DFT results

Compound  System  Theory  Distance between the Ga and F atoms that become bonded in the reaction [Å]  MBO of the Ga–F bond that forms in the reaction
intermediate in the gas-phase ligand-exchange reaction HfF4 + Ga(CH3)3 → Hf(CH3)F3 + Ga(CH3)2F  S = 0, new bonds formed and old bonds not yet broken  ωB97X-D3(BJ)  2.05  0.34